We ran RPBE on r²SCAN geometries on vacancy-mediated migration of In in HfC (space group Fm-3m) (on Hf's site, paired with a vacancy of Hf) (remark: not checked against measurements; a lower resting form isn't counted; a lower path may be missing; activation energies built on it missed their lab check) and found that its migration energy for three-dimensional diffusion is 4.93 eV and its highest saddle-point energy for solute jumps, relative to the most stable solute–vacancy pair is 2.91 eV. We ran DFT-r2SCAN on Au interstitial migration in TaN (space group P-6m2) (remark: not checked against measurements) and found that its barrier to migration parallel to the (001) plane is 2.86 eV, its upper bound on the 3D migration barrier is 4.77 eV, its formation energy of the highest transition state for Au migration, referenced to bulk Au is 16.94 eV, its ΔE (true interstitial − most stable form, on a host atom's site) is 1.99 eV and its diffusion barrier between interstitial sites, excluding paths that rest on a host atom's site is 2.09 eV.